Computed values

Within HSE06 ΔSCF on r2SCAN geometries, a Ga atom (with a share of the trapped electrons; neighbours O at 1.88, 1.91 and 1.92 Å; nearest metal Zn at 2.58 Å; 1.63 Å from the defect) at an O vacancy with one H 2.2 Å away (charge -1; as H on metal; the missing O was bonded to 2 Ga and 1 Zn; the metals nearest to the vacant site are Ga at 1.6 Å, Zn at 1.7 Å, Ga at 2.7 Å, Zn at 3.1 Å and Zn at 3.2 Å) in a-In–Ga–Zn–O with cation ratio In:Ga:Zn = 1:1:2 (remark: not checked against measurements; a learned potential made the glass; metals trap two of the electrons, and in HSE06 such forms are almost never as stable as charge +1; includes a lasting rearrangement of the glass; without the cell's charged background, about 0.2 eV higher per unit of positive charge) is found to have a Ga 2p chemical shift in binding energy, referenced to the average of all Ga sites in the defect-free film of -0.59 eV. An O atom (bonded to Mo) of intact adsorbed MoOCl4 on clean monoclinic HfO2(-111) surface (surface coverage 0.76 nm⁻²) was studied in r2SCAN on r2SCAN+rVV10 geometries (remark: less sure, as electrons probably drifted into a level that the hole pulls down), where its atoms-in-molecules (AIM) charge on O with the core vacancy present and its charge counted equals -0.50 e and its screening electrons gained by the adsorbate with the core hole (Bader count, which overstates charge transfer) equals 0.31. one S atom on free-standing monolayer 1H-MoS2 with two S vacancies, one in each face and as close as they can be was studied in HSE06-D3(BJ) on r2SCAN+rVV10 geometries (remark: r2SCAN+rVV10 missed the one such barrier measured; bonds of the sheet break open; only between two bound sites, not for getting free; assumes that the spin changes freely; leaving the opening costs more; changing places with one of the sheet's atoms may be far easier; partly strain, at r2SCAN+rVV10's lattice constant), where its sheet-crossing barrier Eb referenced to the landing site equals 2.39 eV. Within r2SCAN+rVV10, an O vacancy near the interface of amorphous SiO2 on β-Ga2O3(-201) (5.1 Å into the amorphous SiO2 from interface 1, total charge 0, reaction: Si-Si + HF → Si-F + H-Si) (remark: one path at one site in one model; an end point may not be fully relaxed; not checked against measurements) is found to have an initial-state energy relative to the isolated neutral site and gas-phase HF of -0.15 eV, an ETS relative to neutral site + HF(g) of 1.18 eV and a ΔEFS vs. neutral site + HF(g) of -1.78 eV.